Within PBEsol, niobium disilicide (space group I4/mmm) (lattice parameters set to WSi2 values) is found to have a softest optical mode frequency at q = 0 (negative if unstable) of 310.7 cm^-1.
HfSnO2 (space group P321) was studied in CHGNet 0.3.0 (machine-learned potential) (remark: doubtful: it relaxed to a cell whose proportions differ from the given one's by over 8%), where its softest optical mode frequency at q = 0 (negative if unstable) equals -181.7 cm^-1.